Calculated properties

compound & symmetry & system & theory & Mg Bader charge q (ground state) [e] & shift in the QTAIM atomic charge of Mg from its value in the defect-free crystal [e] \\
\hline
MgO & Fm-3m, #225 & point defect H_i, charge -1, atom: Mg with 6 O at 1.97 to 2.13 Å, 3.5 Å from the defect & DFT-r2SCAN & 1.66 & -0.01 \\